t-phase ZrO$_2$ (P42/nmc) doped with 6.25% La (cation-site basis) and 3.12% H (anion-site basis), σ = 0, single SQS configuration, Zr$_{30}$La$_2$O$_{62}$H$_2$ by r²SCAN+rVV10 (remark: not checked against measurements) → shortest edge of the pseudocubic cell 5.112 Å, middle edge of the pseudocubic cell 5.126 Å, longest edge of the pseudocubic cell 5.225 Å
monoclinic (P21/c) HfO2 with Ti on 12.5% of the cation sites, clamped to the polar phase's (001) plane at 0% biaxial strain, in its own lowest orientation, one quasi-random Hf28Ti4O64 cell by PBEsol (remark: not checked against measurements) → shortest edge of the pseudocubic cell 4.977 Å, middle edge of the pseudocubic cell 5.208 Å, longest edge of the pseudocubic cell 5.229 Å
t-phase ZrO$_2$ (space group P42/nmc) with 3.12 cation% Ba and 6.25 cation% Nb, σ = 0, single SQS configuration, Zr$_{29}$Nb$_2$BaO$_{64}$ by HSE06 (remark: not checked against measurements; the tetragonal cell is distorted, and is tetragonal only on average) → shortest edge of the pseudocubic cell 5.098 Å, middle edge of the pseudocubic cell 5.108 Å, longest edge of the pseudocubic cell 5.246 Å
HfO$_2$:La,Ta (6.25 and 6.25 cat%, respectively) in the monoclinic P21/c phase, ε$_{xx}$ = ε$_{yy}$ = +2% referred to the polar phase's (001) plane, this phase's own lowest-energy orientation, one SQS realization, Hf$_{28}$La$_2$Ta$_2$O$_{64}$ by PBEsol (remark: not checked against measurements) → shortest edge of the pseudocubic cell 5.147 Å, middle edge of the pseudocubic cell 5.158 Å, longest edge of the pseudocubic cell 5.356 Å
t-phase (P42/nmc) HfO$_2$ with Ce dopants on 6.25% of cation sites filling adjacent cation planes in turn, planes normal to b in the polar phase, fully relaxed Hf$_{30}$Ce$_2$O$_{64}$ supercell by r2SCAN → shortest edge of the pseudocubic cell 5.082 Å, middle edge of the pseudocubic cell 5.083 Å, longest edge of the pseudocubic cell 5.221 Å
antipolar Pbca phase of HfO$_2$ with 6.25% Ti substitution on the cation sublattice, ε$_{xx}$ = ε$_{yy}$ = -1% referred to the polar phase's (111) plane, this phase's own lowest-energy orientation, one SQS realization, Hf$_{30}$Ti$_2$O$_{64}$ by PBEsol (remark: not checked against measurements) → shortest edge of the pseudocubic cell 4.960 Å, middle edge of the pseudocubic cell 5.015 Å, longest edge of the pseudocubic cell 5.190 Å
antipolar orthorhombic (Pbca) HfO2 with La on 6.25% of the cation sites, Gd on 6.25% of the cation sites and compensating vacancies on 3.12% of the O sites, stress-free, one quasi-random Hf28La2Gd2O62 cell by PBEsol (remark: not checked against measurements) → shortest edge of the pseudocubic cell 5.103 Å, middle edge of the pseudocubic cell 5.116 Å, longest edge of the pseudocubic cell 5.232 Å
tetragonal (P42/nmc) ZrO2 with Ge on 3.12% of the cation sites, stress-free, one quasi-random Zr31GeO64 cell by HSE06 (remark: not checked against measurements) → shortest edge of the pseudocubic cell 5.070 Å, middle edge of the pseudocubic cell 5.070 Å, longest edge of the pseudocubic cell 5.197 Å
antipolar orthorhombic Pbca HfO$_2$ with cation fractions of 12.5% scandium and 12.5% niobium, σ = 0, single SQS configuration, Hf$_{24}$Sc$_4$Nb$_4$O$_{64}$ by LDA (remark: not checked against measurements) → shortest edge of the pseudocubic cell 4.922 Å, middle edge of the pseudocubic cell 4.983 Å, longest edge of the pseudocubic cell 5.155 Å
antipolar orthorhombic (Pbca) Hf$_{0.5}$Zr$_{0.5}$O$_2$ doped with 9.38 cat.% Ni, charge-compensated by oxygen vacancies on 4.69% of the O sites, σ = 0, single SQS configuration, Zr$_{15}$Hf$_{14}$Ni$_3$O$_{61}$ by r²SCAN+rVV10 (remark: not checked against measurements; an electronic state is unsure) → shortest edge of the pseudocubic cell 5.018 Å, middle edge of the pseudocubic cell 5.082 Å, longest edge of the pseudocubic cell 5.190 Å
monoclinic (P21/c) HfO2 with Y on 12.5% of the cation sites, Ti on 6.25% of the cation sites and compensating vacancies on 3.12% of the O sites, stress-free, one quasi-random Hf26Y4Ti2O62 cell by LDA (remark: not checked against measurements) → shortest edge of the pseudocubic cell 5.094 Å, middle edge of the pseudocubic cell 5.159 Å, longest edge of the pseudocubic cell 5.212 Å
non-polar orthorhombic (Pbcn) HfO2 with Cd on 6.25% of the cation sites and compensating vacancies on 3.12% of the O sites, stress-free, one quasi-random Hf30Cd2O62 cell by PBEsol (remark: not checked against measurements) → shortest edge of the pseudocubic cell 4.916 Å, middle edge of the pseudocubic cell 5.222 Å, longest edge of the pseudocubic cell 5.729 Å
antipolar orthorhombic (Pbca) HfO$_2$ doped with 18.8 cat.% Sb, charge-compensated by oxygen vacancies on 4.69% of the O sites, σ = 0, single SQS configuration, Hf$_{26}$Sb$_6$O$_{61}$ by r²SCAN+rVV10 (remark: not checked against measurements; a more distorted form of the stress-free antipolar phase is lower) → shortest edge of the pseudocubic cell 5.032 Å, middle edge of the pseudocubic cell 5.119 Å, longest edge of the pseudocubic cell 5.269 Å
t-phase HfO$_2$ (space group P42/nmc) with 12.5 cation% La and 12.5 cation% Nb, σ = 0, single SQS configuration, Hf$_{24}$La$_4$Nb$_4$O$_{64}$ by PBEsol (remark: not checked against measurements) → shortest edge of the pseudocubic cell 5.129 Å, middle edge of the pseudocubic cell 5.140 Å, longest edge of the pseudocubic cell 5.201 Å
Sc-substituted m-phase ZrO$_2$ (P21/c) with a Sc cation fraction of 6.25% and a compensating O-vacancy fraction of 1.56%, ε$_{xx}$ = ε$_{yy}$ = -3% referred to the polar phase's (001) plane, this phase's own lowest-energy orientation, one SQS realization, Zr$_{30}$Sc$_2$O$_{63}$ by LDA (remark: not checked against measurements) → shortest edge of the pseudocubic cell 4.865 Å, middle edge of the pseudocubic cell 5.045 Å, longest edge of the pseudocubic cell 5.371 Å
monoclinic (P21/c) HfO2 with Sc on 6.25% of the cation sites and compensating vacancies on 1.56% of the O sites, clamped to the polar phase's (111) plane at +1% biaxial strain, in its own lowest orientation, one quasi-random Hf30Sc2O63 cell by PBEsol (remark: not checked against measurements) → shortest edge of the pseudocubic cell 4.910 Å, middle edge of the pseudocubic cell 5.069 Å, longest edge of the pseudocubic cell 5.272 Å
Fe-substituted m-phase ZrO$_2$ (P21/c) with a Fe cation fraction of 12.5% and a compensating O-vacancy fraction of 3.12%, σ = 0, single SQS configuration, Zr$_{28}$Fe$_4$O$_{62}$ by r2SCAN (remark: not checked against measurements) → shortest edge of the pseudocubic cell 5.119 Å, middle edge of the pseudocubic cell 5.205 Å, longest edge of the pseudocubic cell 5.297 Å
antipolar orthorhombic (Pbca) Hf0.5Zr0.5O2 with Ca on 6.25% of the cation sites and W on 6.25% of the cation sites, stress-free, one quasi-random Hf14Zr14Ca2W2O64 cell by r2SCAN (remark: not checked against measurements) → shortest edge of the pseudocubic cell 5.034 Å, middle edge of the pseudocubic cell 5.092 Å, longest edge of the pseudocubic cell 5.246 Å
monoclinic (P21/c) Hf0.5Zr0.5O2 with Y on 6.25% of the cation sites and compensating vacancies on 1.56% of the O sites, clamped to the polar phase's (111) plane at +3% biaxial strain, in its own lowest orientation, one quasi-random Hf15Zr15Y2O63 cell by PBEsol (remark: not checked against measurements) → shortest edge of the pseudocubic cell 4.998 Å, middle edge of the pseudocubic cell 5.158 Å, longest edge of the pseudocubic cell 5.343 Å
C-doped monoclinic ZrO$_2$ (P21/c) with 6.25% of cation sites substituted, σ = 0, single SQS configuration, Zr$_{30}$C$_2$O$_{64}$ by PBEsol (remark: not checked against measurements) → shortest edge of the pseudocubic cell 5.160 Å, middle edge of the pseudocubic cell 5.171 Å, longest edge of the pseudocubic cell 5.316 Å
tetragonal (P42/nmc) Hf0.5Zr0.5O2 with Te on 3.12% of the cation sites, stress-free, one quasi-random Zr16Hf15TeO64 cell by r2SCAN (remark: not checked against measurements) → shortest edge of the pseudocubic cell 5.090 Å, middle edge of the pseudocubic cell 5.091 Å, longest edge of the pseudocubic cell 5.231 Å
tetragonal (P42/nmc) HfO$_2$ co-doped with Y on 3.12% and Gd on 3.12% of the cation sites, with compensating vacancies on 1.56% of the O sites, σ = 0, single SQS configuration, Hf$_{30}$YGdO$_{63}$ by r2SCAN (remark: not checked against measurements; the tetragonal cell has distorted in this method) → shortest edge of the pseudocubic cell 5.082 Å, middle edge of the pseudocubic cell 5.105 Å, longest edge of the pseudocubic cell 5.191 Å
polar orthorhombic (Pca21) Hf$_{0.5}$Zr$_{0.5}$O$_2$ with Sc on 6.25% of the cation sites and compensating vacancies on 1.56% of the O sites, ε$_{xx}$ = ε$_{yy}$ = +3% referred to the polar phase's (001) plane, this phase's own lowest-energy orientation, one SQS realization, Hf$_{15}$Zr$_{15}$Sc$_2$O$_{63}$ by r²SCAN+rVV10 (remark: not checked against measurements) → shortest edge of the pseudocubic cell 4.950 Å, middle edge of the pseudocubic cell 5.191 Å, longest edge of the pseudocubic cell 5.398 Å
monoclinic (P21/c) Hf0.75Zr0.25O2 with La on 12.5% of the cation sites and compensating vacancies on 3.12% of the O sites, stress-free, one quasi-random Hf21Zr7La4O62 cell by HSE06 (remark: not checked against measurements) → shortest edge of the pseudocubic cell 5.212 Å, middle edge of the pseudocubic cell 5.237 Å, longest edge of the pseudocubic cell 5.365 Å
cation-anion co-doped m-HfO$_2$ (P21/c), La on 3.12% of cation sites, F on 1.56% of anion sites, σ = 0, single SQS configuration, Hf$_{31}$LaO$_{63}$F by LDA (remark: not checked against measurements) → shortest edge of the pseudocubic cell 5.074 Å, middle edge of the pseudocubic cell 5.156 Å, longest edge of the pseudocubic cell 5.229 Å
polar Pca2₁ phase of HfO$_2$ with 6.25 cat.% Si, ε$_{xx}$ = ε$_{yy}$ = -2% referred to the polar phase's (001) plane, this phase's own lowest-energy orientation, one SQS realization, Hf$_{30}$Si$_2$O$_{64}$ by r2SCAN (remark: not checked against measurements) → shortest edge of the pseudocubic cell 4.897 Å, middle edge of the pseudocubic cell 5.096 Å, longest edge of the pseudocubic cell 5.192 Å
tetragonal (P42/nmc) HfO$_2$ co-doped with La on 3.12% and Gd on 3.12% of the cation sites, with compensating vacancies on 1.56% of the O sites, σ = 0, single SQS configuration, Hf$_{30}$LaGdO$_{63}$ by r²SCAN+rVV10 (remark: not checked against measurements; the tetragonal cell is distorted, and is tetragonal only on average) → shortest edge of the pseudocubic cell 5.093 Å, middle edge of the pseudocubic cell 5.095 Å, longest edge of the pseudocubic cell 5.172 Å
polar orthorhombic (Pca21) HfO2 with Al on 6.25% of the cation sites and compensating vacancies on 1.56% of the O sites, clamped to the polar phase's (001) plane at -1% biaxial strain, in its own lowest orientation, one quasi-random Hf30Al2O63 cell by PBEsol (remark: not checked against measurements) → shortest edge of the pseudocubic cell 4.948 Å, middle edge of the pseudocubic cell 5.062 Å, longest edge of the pseudocubic cell 5.167 Å
Sr-substituted m-phase Hf$_{0.5}$Zr$_{0.5}$O$_2$ (P21/c) with a Sr cation fraction of 6.25% and a compensating O-vacancy fraction of 3.12%, ε$_{xx}$ = ε$_{yy}$ = +2% referred to the polar phase's (111) plane, this phase's own lowest-energy orientation, one SQS realization, Hf$_{15}$Zr$_{15}$Sr$_2$O$_{62}$ by LDA (remark: not checked against measurements) → shortest edge of the pseudocubic cell 4.929 Å, middle edge of the pseudocubic cell 5.096 Å, longest edge of the pseudocubic cell 5.294 Å
antipolar orthorhombic (Pbca) Hf$_{0.5}$Zr$_{0.5}$O$_2$ doped with 9.38 cat.% Mn, charge-compensated by oxygen vacancies on 4.69% of the O sites, σ = 0, single SQS configuration, Zr$_{15}$Hf$_{14}$Mn$_3$O$_{61}$ by LDA (remark: not checked against measurements) → shortest edge of the pseudocubic cell 4.984 Å, middle edge of the pseudocubic cell 5.039 Å, longest edge of the pseudocubic cell 5.137 Å
antipolar orthorhombic (Pbca) Hf$_{0.5}$Zr$_{0.5}$O$_2$ doped with 12.5 cat.% Bi, charge-compensated by oxygen vacancies on 3.12% of the O sites, σ = 0, single SQS configuration, Hf$_{14}$Zr$_{14}$Bi$_4$O$_{62}$ by r2SCAN (remark: not checked against measurements) → shortest edge of the pseudocubic cell 5.081 Å, middle edge of the pseudocubic cell 5.155 Å, longest edge of the pseudocubic cell 5.290 Å
antipolar orthorhombic (Pbca) HfO$_2$ doped with 18.8 cat.% La, charge-compensated by oxygen vacancies on 4.69% of the O sites, σ = 0, single SQS configuration, Hf$_{26}$La$_6$O$_{61}$ by r2SCAN (remark: not checked against measurements; the antipolar phase is strongly distorted) → shortest edge of the pseudocubic cell 5.134 Å, middle edge of the pseudocubic cell 5.176 Å, longest edge of the pseudocubic cell 5.306 Å